Computed values

| Crystal | Space group | System | Theory | Remark | Result |
|---|---|---|---|---|---|
| HfB2 | P-3m1 | Sn substituting for Hf, 1 in 18 | r2SCAN | - | lattice constant a 3.129 Å; lattice constant c 3.517 Å; mean distance from the doped site to its 12 nearest neighbours 2.572 Å; change in volume per atom 0.637 % |
| InScZr | I4mm | - | r2SCAN | - | lattice constant a 3.358 Å; lattice constant c 12.21 Å; density 6.058 g/cm³; mean distance to the nearest neighbour 3.115 Å; shortest distance between two atoms 3.108 Å |
| FeNi$_{12}$Pt$_3$ | Fmmm | Au at the Ni position ($\mathrm{Au_{Ni}}$) (next to 8 Ni and 4 Pt), 1 of 24 replaced | r2SCAN | - | lattice constant a 7.290 Å; lattice constant b 7.294 Å; lattice constant c 14.32 Å; mean distance from the doped site to its 12 nearest neighbours 2.646 Å; change in volume per atom 2.003 % |
| CuLaMg$_4$ | P$\bar{6}$2m | - | r2SCAN | - | lattice constant a 10.37 Å; lattice constant c 4.505 Å |
| hexagonal perovskite Ba$_5$O$_{15}$Ta$_4$ | - | Si at the O position ($\mathrm{Si_{O}}$) (site 3 of 3), 1 of 15 replaced | r2SCAN | - | lattice constant a 5.990 Å; lattice constant c 12.23 Å; mean distance from the doped site to its nearest neighbour 2.540 Å; change in volume per atom 7.302 % |
| AgInSe$_2$ (silver indium selenide) | P3m1 | Te at the Se position ($\mathrm{Te_{Se}}$) (next to 3 Ag and 1 In), 1 of 18 replaced | r2SCAN | - | lattice constant a 4.333 Å; lattice constant c 7.063 Å; mean distance from the doped site to its 4 nearest neighbours 2.703 Å; change in volume per atom 1.155 % |
| SrTl2O2 | R-3m | Hg substituting for Tl, 1 in 14 | r2SCAN+D3(BJ) | - | lattice constant a 3.605 Å; lattice constant c 27.27 Å; mean distance from the doped site to its 3 nearest neighbours 2.514 Å; change in volume per atom -0.977 % |
| Cs2SbSnH | P-1 | - | PBEsol | - | lattice constant a 4.512 Å; lattice constant b 7.326 Å; lattice constant c 11.50 Å |
| Ru$_2$V$_5$ | C2/m | - | r2SCAN | - | lattice constant a 9.469 Å; lattice constant b 2.963 Å; lattice constant c 6.638 Å; density 8.229 g/cm³; mean distance to the nearest neighbour 2.565 Å; β of the conventional cell 98.19 ° |
| Ga$_6$LaPt$_4$ | P$\bar{6}$m2 | - | r2SCAN | - | lattice constant a 7.372 Å; lattice constant c 4.042 Å |
| As$_4$GaIn$_4$Sb | Cm | - | r2SCAN | - | lattice constant a 14.29 Å; lattice constant b 4.319 Å; lattice constant c 10.58 Å |
| Bi$_4$CdHf$_4$Mg$_3$ | Amm2 | - | r2SCAN | doubtful: the k-mesh, or the interpolation on it, may be too coarse | lattice constant a 6.235 Å; lattice constant b 6.250 Å |